Calculated properties

Formula; Symmetry; Theory; Compression modulus [GPa]
CaPdGa2Sn; I4mm; HSE06; 71
Ca2Mg4SSe5; P-1; PBEsol; 60